Ni₇Al₃ (space group C2/m), (010) facet, 7.3 Å film by HSE → work function φ 4.6 eV
U₂Co₃Si (space group P6₃/mmc), (101̄0) facet, 8.7 Å film by rVV10 → work function φ 3.7 eV